A surface Ta atom (bonded to 5 N, and to C of the adsorbate; 0.6 Å below the adsorbate-free surface's top heavy atom; one of 2 alike) beside intact adsorbed hexafluoroacetylacetone (enol) on clean, distorted cubic TaN(100) surface (coverage = 0.65/nm2) was studied in RPBE ΔSCF on r2SCAN+rVV10 geometries (remark: its lab check passed, but had no case like this; the thin slab distorts; the surface is metastable, as it has a lower form; the slab is probably too thin, so it may be 0.4 eV off; its calibration, in a metal, may not carry over), where its Fermi-referenced Ta 4f7/2 XPS binding energy calibrated to a single measured peak equals 23.66 eV.